DFT results

r2SCAN+rVV10 run on C16H13ClO2S [#2] finished: energy separation between the two highest valence bands = 0.03 eV
r²SCAN run on ScIrAl2 [#63] finished: DOS at EF = 0.56 per eV per atom